First-principles data

Ag3Al5 (Cm); r²SCAN; phonon-limited resistivity at 300 K along the best direction in r2SCAN: 6.78 μΩ cm; ratio of the highest to the lowest resistivity by direction in r2SCAN: 1.14; phonon-limited resistivity at 77 K by Ziman's formula in r2SCAN: 0.92 μΩ cm; rise of the phonon-limited resistivity with temperature at 300 K in r2SCAN: 0.381 % per K; Drude lifetime of the electrons at 300 K in r2SCAN: 16.8 fs; plasma energy in r2SCAN: 6.42 eV
Ca3AgSn3 (Imm2); r²SCAN; phonon-limited resistivity at 300 K along the best direction in r2SCAN: 49.73 μΩ cm; ratio of the highest to the lowest resistivity by direction in r2SCAN: 25.56; phonon-limited resistivity at 77 K by Ziman's formula in r2SCAN: 19.20 μΩ cm; rise of the phonon-limited resistivity with temperature at 300 K: 0.343 % per K; Drude lifetime of the electrons at 300 K in r2SCAN: 7.3 fs; plasma energy in r2SCAN: 2.74 eV
LaTc2Ge2 (C2/m); r²SCAN; phonon-limited resistivity at 300 K along the best direction in r2SCAN: 65.67 μΩ cm
Sr6RhPt (P-31c); r²SCAN; phonon-limited resistivity at 300 K along the best direction in r2SCAN: 31.73 μΩ cm